DFT results

compound & space group & case & theory & additional missing neighbours per period along the step compared with the terraces (within 2.53 Å) & step-edge repeat length [Å] & step height [Å] \\
\hline
cubic NTi & Fm$\bar{3}$m, no. 225 & close-packed B-type step (triangular microfacet) on the N-terminated (111) surface, stepped (221) surface, terraces 8.6 Å across, non-reconstructed one-layer step, edge termination of second-lowest PBEsol formation energy with chemical potentials halfway between their limits, most undercoordinated atom N (2 neighbors), N-enriched by 0.33 atoms per repeat length compared with bulk and terraces & DFT-PBEsol & 2 & 2.98 & 2.43 \\